Simulation summary

| crystal | symmetry | functional | net magnetization [μB/atom] |
|---|---|---|---|
| ScB12C2 | Imma | DFT-r2SCAN | 0.00 |
| cubic BaSrZrNbO6 | #216 | DFT-r2SCAN | 0.00 |
| Ca2TiMoO6 | P-1 | r2SCAN+U | 0.00 |
| monoclinic Na3Ba2NpS6 | #12 | r2SCAN+rVV10 | 0.00 |
| tetragonal FeNi6As | #123 | DFT-r2SCAN | 0.84 |
| Hf2Co12P7 | P-6 | DFT-r2SCAN | 0.34 |
| tetragonal HfMnAl2 | #123 | DFT-r2SCAN | 0.00 |
| tetragonal SrEuBr2F2 | #99 | r2SCAN+rVV10 | 1.17 |
| orthorhombic Mn2Rh | #62 | DFT-r2SCAN | 0.00 |
| monoclinic FePaV2O8 | #8 | r2SCAN+U | 0.25 |
| monoclinic Zr4MnNiAs2 | #6 | DFT-r2SCAN | 0.00 |
| orthorhombic LaGd2Mg3Pd2Au | #38 | DFT-r2SCAN | 0.00 |
| cubic Rb2NaCeCl6 | #225 | r2SCAN+U | 0.10 |
| orthorhombic Ti4FeCo | #65 | DFT-r2SCAN | 0.21 |
| monoclinic MgMnCl6 | #5 | r2SCAN+U+rVV10 | 0.38 |
| Y8Sn5Sb | I-4 | DFT-r2SCAN | 0.06 |